According to r2SCAN ΔSCF on r2SCAN+rVV10 geometries, a surface O atom (bonded to Si, and to Zr of the adsorbate; 0.3 Å below the adsorbate-free surface's top heavy atom) beside the adsorbed product of the step O-ZrCl3* + H2O → O-ZrCl2(OH)* + HCl (earlier: ZrCl4 binds at O-H and loses Cl as HCl) on (101) surface of α-cristobalite SiO₂ with a single-silanol density of 4.9 nm⁻² (surface coverage 0.61 nm⁻²) (remark: its lab check passed, but had no case like this; the product may have lower forms) has a core-level O 1s binding energy (from the vacuum level of the adsorbate-free surface, calibrated to one measured line) of 536.96 eV, a core-level O 1s binding-energy shift (relative to the substrate's own line) of -1.01 eV, an initial-state part of the O 1s shift (relative to the substrate's own line) of -0.36 eV and a final-state (screening) part of the O 1s shift (relative to the substrate's own line) of -0.65 eV.

According to PBEsol ΔSCF on r2SCAN+rVV10 geometries, a surface O atom (bonded to 2 H and Hf; donating an H bond to O; 0.1 Å above the adsorbate-free surface's top heavy atom) beside reacted HCl (split into Cl (on Hf) and H (on O)) on hydroxylated monoclinic HfO₂(-111) surface (2.3 terminal OH/nm², 2.3 bridging OH/nm²) (surface coverage 0.76 nm⁻²) (remark: its lab check passed, but had no case like this; other products may be lower) has a core-level O 1s binding energy (from the vacuum level of the adsorbate-free surface, calibrated to one measured line) of 538.64 eV and a core-level O 1s binding-energy shift (relative to the substrate's own line) of 3.30 eV.

According to r2SCAN ΔSCF on r2SCAN+rVV10 geometries, a surface O atom (bonded to O and 2 Al; 2.3 Å below the adsorbate-free surface's top heavy atom) beside reacted F2 (split into 2 × F (on Al)) on Al₂O₃ (amorphous, 7.2 surface OH per nm²) (surface coverage 0.90 nm⁻²) (remark: its lab check passed, but had no case like this; one small patch, and a learned potential made the glass; the surface is metastable, as it has a lower form; other products may be lower; less sure, as electrons probably drifted into a level that the hole pulls down) has a core-level O 1s binding energy (from the vacuum level of the adsorbate-free surface, calibrated to one measured line) of 538.77 eV, a core-level O 1s binding-energy shift (relative to the substrate's own line) of 2.74 eV and a final-state (screening) part of the O 1s shift (relative to the substrate's own line) of 0.19 eV.